With LAK on r2SCAN geometries, we obtain for a Ga atom (bonded to 4 O; 3.63 Å from the defect) (the higher in coupling of 2 such) at an O vacancy holding one H (charge -1; as H on metal; the missing O was bonded to 3 Ga; nearest metals Ga at 1.6 Å, Ga at 1.8 Å, Ga at 2.5 Å, Ga at 3.4 Å and Ga at 3.6 Å) in amorphous In-Ga oxide (In:Ga = 1:5) (remark: such values missed their lab check; a learned potential made the glass; metals trap two of the electrons, and in HSE06 such forms are almost never as stable as charge +1) a quadrupole coupling C_Q of ⁷¹Ga of 32.9 MHz.